Simulation summary

With PBEsol ΔSCF on r2SCAN+rVV10 geometries, we obtain for a surface Ga atom (bonded to 3 N, and to O of the adsorbate; level with the adsorbate-free surface's top heavy atom) beside intact adsorbed O2 on clean GaN(10-10) surface (coverage 1.01 per nm²) (remark: its lab check passed, but had no case like this; its calibration, in a metal, may not carry over) a Ga 2p3/2 core ionization energy (relative to the vacuum level of the surface with no adsorbate, calibrated using one experimental peak) of 1121.94 eV.
With PBEsol ΔSCF on r2SCAN+rVV10 geometries, we obtain for a surface Ga atom (bonded to 3 O, and to N of the adsorbate; 2.6 Å below the adsorbate-free surface's top heavy atom) beside the adsorbed product of the step Hf(NMe2)3* → Hf(NMe2)2* + NMe2* (earlier: Hf(NMe2)4 dissociates at its bond to NMe2) on bare non-crystalline InGaZnO4 (coverage 0.86 per nm²) (remark: its lab check passed, but had no case like this; one small patch, and a learned potential made the glass; its calibration, in a metal, may not carry over; the product may have lower forms) a Ga 2p3/2 core ionization energy (relative to the vacuum level of the surface with no adsorbate, calibrated using one experimental peak) of 1123.00 eV.